DFT results

NiAl(110) (clean surface), surface Al atom (bonded to 6 Ni and 3 Al, and to Cl of the adsorbate; 0.1 Å above the adsorbate-free surface's top heavy atom) beside intact adsorbed MoOCl4, θ = 1.08 nm⁻²; r²SCAN+rVV10 (remark: may be in another magnetic state; at best metastable, as a reacted form is lower); shortest Al-Ni bond distance: 2.49 Å; max. Al-Ni bond distance: 2.63 Å; shortest Al–Al bond: 2.88 Å; largest bond length d(Al–Al): 2.98 Å; Al–Cl bond length to the adsorbate: 2.33 Å